First-principles data

Formula	Symmetry	System	Functional	Remark	Ionization potential [eV]	observed
NbSe4Tl3	I-43m, cubic	(110) face	DFT-r2SCAN	-	5.39	-
scheelite-type yttrium orthovanadate	I41/a, tetragonal	(001) face	r2SCAN+rVV10	-	7.57	-
NiTeO4	P21/c	(11-1) surface	r2SCAN+U	-	7.57	-
α-CuO3V	R-3, rhombohedral	(0001) face	DFT-r2SCAN	-	5.65	-
BSSe2Tl3	P21/m, monoclinic	(011) face	r2SCAN+rVV10	-	4.61	-
Ba3C3N3Rh	P63/m, hexagonal	(10-10) face	DFT-r2SCAN	-	1.81	-
8H-barium manganite	-	(10-10) face	r2SCAN+U	-	4.22	-
AgAsBa	P63/mmc, hexagonal	(10-12) face	DFT-r2SCAN	-	3.18	-
potassium silanide	Pnma, orthorhombic	(210) face	r2SCAN+rVV10	-	4.33	-
La2NiO6Os	R-3, rhombohedral	(10-14) face	DFT-r2SCAN	-	4.48	-
CuGa3P2Se2	P-4m2, tetragonal	(001) face	DFT-r2SCAN	-	5.91	-
O12Y4Zr3	P-1, triclinic	(111) face	r2SCAN+rVV10	-	6.38	-
chalcopyrite silver aluminum sulfide	-	(110) face	DFT-r2SCAN	-	6.30	-
As2CaMn2	P-3m1, trigonal	(10-11) face	DFT-r2SCAN	-	3.56	-
I2Sc2Si	R-3m, rhombohedral	(0001) face	DFT-r2SCAN	-	4.65	-
lead sulfide	Pnma, orthorhombic	(100) face	r2SCAN+rVV10	-	4.67	PbS (Fm-3m): ionisation energy = 5 eV (photoemission threshold)
PrS3Sm	R-3, rhombohedral	(01-12) face	r2SCAN+rVV10	4f levels left out	5.52	-
ThO2	Fm-3m	(111) surface	r2SCAN+rVV10	-	6.21	-
Ga2GeTe	I-42d, tetragonal	(110) face	r2SCAN+rVV10	-	4.81	-
N2WY	P-1, triclinic	(01-1) face	r2SCAN+rVV10	-	2.33	-
Al4Sb2SnTe	I-42m, tetragonal	(102) face	r2SCAN+rVV10	-	5.03	-
AsCu3S2Se2	Pmn21, orthorhombic	(010) face	DFT-r2SCAN	-	4.90	-
Ca5N6Si2	C2/c, monoclinic	(11-2) face	DFT-r2SCAN	-	3.16	-
AsCd2Ge2P3	C2, monoclinic	(30-1) face	DFT-r2SCAN	-	5.30	-
Cd2ZnS3	Cc	(010) surface	r2SCAN+rVV10	-	6.32	-
Be5Se2Te3	C2, monoclinic	(101) face	r2SCAN+rVV10	-	5.77	-
Ca2MoO6Ta	P21/m, monoclinic	(10-1) face	r2SCAN+U	-	3.25	-
Ca2O5W	P21/c, monoclinic	(21-1) face	r2SCAN+rVV10	-	6.41	-
Gd2O5Ti	Pnma, orthorhombic	(210) face	r2SCAN+U	-	6.38	-
thallium(I) selenide	P-3m1, trigonal	(0001) face	DFT-r2SCAN	-	3.48	-
NaNdBr4	P2/c	(010) surface	r2SCAN+rVV10	4f levels left out	7.19	-
Ge4S3Se	P-1, triclinic	(001) face	r2SCAN+rVV10	-	5.06	-